crystal	system	functional	remark	direct NMP hole capture cross section, 300 K, charge state 0 [cm²]	direct NMP hole capture cross section, 150 K, charge state 0 [cm²]	direct NMP hole capture cross section, 450 K, charge state 0 [cm²]	direct multiphonon rate coefficient for hole capture at room temperature into the defect with initial charge q = 0 [cm³/s]	apparent activation energy Eσ for hole capture at charge 0, from the cross-section near 300 K [eV]
elemental silicon	substitutional tin next to interstitial silicon (Sn(Si)–Si(i)), net magnetization 1 μB (q = +1), 0 μB (q = 0), metastable geometry for q = +1	HSE06 + one-dimensional multiphonon theory	one charge is never the lowest (negative U); it has rearranged away from the named sites; the pair isn't bound at some charges; one vibration describes it poorly; from an extrapolated curve; such values missed their lab check badly, and real capture can be far faster	2.2e-15	9.3e-16	3.6e-15	3.4e-08	0.03